Calculated properties

formula & symmetry & theory & directional harmonic mean hole mass ⟨1/mh*⟩⁻¹ [m_0] \\
\hline
Hf1 O8 Ti3 & P2 & DFT-PBEsol & 1.973 \\